Computed values

formula & symmetry & method & E$_{form}$ [eV/atom] \\
\hline
cubic ScFe$_4$P$_{12}$ & Im$\bar{3}$ & DFT-r2SCAN & -0.5 \\
trigonal Hf$_2$PdZn$_6$ & P$\bar{3}$m1 & DFT-r2SCAN & -0.3 \\
orthorhombic Sr$_5$(BO$_3$)$_3$F & Pnma & DFT-r2SCAN & -3.2 \\
orthorhombic Ba$_2$BeNpSe$_5$ & Cmc2$_1$ & r2SCAN+rVV10 & -1.8 \\